Computed values

Task: estimate the PBEsol+SOC result for a two-dimensional crystal of hafnium tantalum selenide (HfTaSe4).
Answer: density of states within about 0.2 eV of the Fermi level 0.381 states/eV per atom

Q: What does RPBE give for Ru in Fm-3m?
A: The density of states within about 0.2 eV of the Fermi level is 1.133 states/eV per atom and the mean Fermi velocity is 6.542 10⁵ m/s.

Task: estimate the LAK result for Sr2TiNbO6 in P4/mmm (+0.8% uniaxial strain along [110]).
Answer: density of states within about 0.2 eV of the Fermi level 0.205 states/eV per atom

Q: What does LDA (VWN) give for WPCl in P-6m2 (at 0.5 GPa)?
A: The density of states within about 0.2 eV of the Fermi level is 0.647 states/eV per atom.

Task: estimate the GGA-PBE result for Ge5 Si1 Sn4 in Imm2, No. 44 (biaxial ε_∥ = -1.5%, (001) plane).
Answer: density of states within about 0.2 eV of the Fermi level 0.104 states/eV per atom, energy relative to the unstrained cell 3.504 meV/atom and mean in-plane stress, positive in tension -1.317 GPa

Task: estimate the BLYP result for In2Al3PSb4 in R3m (remark: doubtful).
Answer: density of states within about 0.2 eV of the Fermi level 0.040 states/eV per atom

Task: estimate the GGA-PBEsol result for Heusler TiFe2Sn in Fm-3m (+1% biaxial strain in the (001) plane) (remark: doubtful).
Answer: density of states within about 0.2 eV of the Fermi level 0.151 states/eV per atom

Q: What does rev-vdW-DF2 give for Ru2Ni2CuAl5 intermetallic in P2/m, No. 10?
A: The density of states within about 0.2 eV of the Fermi level is 0.352 states/eV per atom.

Task: estimate the PBE+D3(BJ) result for Mo1 Re1 S2 Te2 in P-6m2, No. 187 (at a pressure of 1.5 GPa).
Answer: density of states within about 0.2 eV of the Fermi level 0.379 states/eV per atom

Task: estimate the GGA-PBEsol result for calcium palladium arsenide (CaPd2As2) in I4/mmm, No. 139 (biaxial ε_∥ = -4.5%, (001) plane).
Answer: density of states within about 0.2 eV of the Fermi level 0.464 states/eV per atom and mean in-plane stress, positive in tension -5.266 GPa

Q: What does WC give for copper iron phosphide (CuFeP) in P-62m, No. 189?
A: The density of states within about 0.2 eV of the Fermi level is 0.534 states/eV per atom, the spin polarisation near the Fermi level is 5.93 % and the largest spin moment on one atom is 1.853 μB.

Q: What does PW91 give for layered perovskite distrontium ruthenate in I4/mmm, No. 139?
A: The density of states within about 0.2 eV of the Fermi level is 0.507 states/eV per atom, the spin polarisation near the Fermi level is 9.52 % and the largest spin moment on one atom is 0.193 μB.